Calculated properties

HfSnS4 (space group Cmmm), +0.75% biaxial strain in the (001) plane by MACE-MPA-0 (machine-learned potential) → strain energy per atom 0.791 meV atom⁻¹, mean in-plane stress (negative in compression) 0.721 GPa
Rb4PCl (space group P-6m2) by r²SCAN (remark: doubtful: it includes the strain energy of another functional's geometry) → enthalpy of formation -0.9 eV per atom
zinc telluride (space group P6_3/mmc) by revTPSS → electronic density of states near the Fermi level (within about 0.2 eV) 0.268 states/eV per atom, mean Fermi velocity ⟨v_F⟩ 4.959 10⁵ m/s
lanthanum silver vanadium oxide (La4AgVO8) (space group Cmmm) by PBE+U → maximum local spin moment 1.820 Bohr magnetons